At the HSE03 level, RuIr3 (Pm-3m) shows a density of states N(E) averaged over approximately E_F ± 0.2 eV of 0.709 states/eV per atom.